First-principles data

amorphous Ga-Zn-O with Ga:Zn = 1:2, 84 O atoms, non-defective cell, melt-quench realization 1 by r2SCAN meta-GGA (remark: not checked against measurements; a learned potential made the glass) -> SD over atoms of the O 1s chemical shift (initial state) 0.40 eV, min. O 1s ΔE$_{B}$ (initial state, vs. mean) -0.92 eV, highest O 1s binding energy shift from the atoms' average in the initial-state approximation 1.04 eV
orthorhombic Hf$_{0.5}$Zr$_{0.5}$O$_{2}$(100) film on an amorphous Al$_{2}$O$_{3}$ substrate, mean line of the regular O atoms inside the amorphous Al2O3 in a stack by PBEsol on HSE06 geometries (remark: one small model of the interface; the alloy is an ordered stand-in) -> atom-to-atom standard deviation σ of the O 1s chemical shift (initial state) 0.41 eV
non-crystalline In–Ga–Zn oxide with [In]:[Ga]:[Zn] = 1:1:4, 84 O atoms, non-defective cell, melt-quench realization 3 by r2SCAN meta-GGA (remark: not checked against measurements; a learned potential made the glass) -> SD over atoms of the O 1s chemical shift (initial state) 0.32 eV, min. O 1s ΔE$_{B}$ (initial state, vs. mean) -0.62 eV, highest O 1s binding energy shift from the atoms' average in the initial-state approximation 0.78 eV
amorphous-Al$_{2}$O$_{3}$/β-Ga$_{2}$O$_{3}$($\bar{2}$01) stack, mean line of the regular O atoms inside the β-Ga2O3 in a stack by PBEsol on HSE06 geometries (remark: one small model of the interface; the glass has partly ordered) -> atom-to-atom standard deviation σ of the O 1s chemical shift (initial state) 0.21 eV
Al$_{2}$O$_{3}$ on InAs(001) (In-term.), mean line of the regular O atoms inside the amorphous Al2O3 in a stack by PBEsol on HSE06 geometries (remark: one small model of the interface) -> atom-to-atom standard deviation σ of the O 1s chemical shift (initial state) 0.50 eV
non-crystalline In–Ga–Zn oxide with [In]:[Ga]:[Zn] = 3:1:2, 96 O atoms, non-defective cell, melt-quench realization 7 by r2SCAN meta-GGA (remark: not checked against measurements; a learned potential made the glass) -> SD over atoms of the O 1s chemical shift (initial state) 0.31 eV, min. O 1s ΔE$_{B}$ (initial state, vs. mean) -0.73 eV, highest O 1s binding energy shift from the atoms' average in the initial-state approximation 0.93 eV
non-crystalline In–Ga–Zn oxide with [In]:[Ga]:[Zn] = 4:2:3, 96 O atoms, non-defective cell, melt-quench realization 4 by r2SCAN meta-GGA (remark: not checked against measurements; a learned potential made the glass) -> SD over atoms of the O 1s chemical shift (initial state) 0.37 eV, min. O 1s ΔE$_{B}$ (initial state, vs. mean) -1.28 eV, highest O 1s binding energy shift from the atoms' average in the initial-state approximation 0.89 eV
nitrided SiO$_{2}$/4H-SiC(11$\bar{2}$0), mean line of the regular O atoms inside the amorphous SiO2 in a stack by PBEsol on HSE06 geometries (remark: one small model of the interface) -> atom-to-atom standard deviation σ of the O 1s chemical shift (initial state) 0.12 eV
monoclinic HfO2(010) between W(110) electrodes, mean line of the regular O atoms 3 to 5.5 Å from the metal in the monoclinic HfO2(010) in a stack by PBEsol on r²SCAN geometries (remark: one small model of the interface) -> atom-to-atom standard deviation σ of the O 1s chemical shift (initial state) 0.31 eV